* CH₃OH* → CH₃O* + H* on Mo(110) precovered with 6.2 Br/nm², in-plane cell area 1.12 nm²: harmonic transition-state theory on optB88-vdW//rev-vdW-DF2 (remark: the same calculation in rev-vdW-DF2 missed its lab check on clean surfaces' barriers; any barrier to entering the layer is left out) log10 of the reaction probability per collision from the gas (300 °C, if the layer doesn't block it) 0.0
* reaction Ru(cymene)(chd)* → Ru(cyclo[C(C(CH3)2)CHCHC(CH3)CHCH])(chd)* + H* on Ru(0001) precovered with 10.1 H per nm², 1.59 nm² cell, chd: 1,3-cyclohexadiene, cymene: p-cymene: harmonic transition-state theory on r2SCAN+rVV10//rev-vdW-DF2 (remark: the same calculation in rev-vdW-DF2 missed its lab check on clean surfaces' barriers; the search may have missed a lower arrangement of the layer; any barrier to entering the layer is left out; may be too fast, as any rise to the separated fragments isn't counted) log10 of the reaction probability per collision from the gas (300 °C, if the layer doesn't block it) 0.0